crystal & space group & theory & calculated VBM–CBM gap [eV] \\
\hline
cubic Cl12 Cs4 Pb1 Sn3 & Im-3m, #229 & HSE06 & 1.48 \\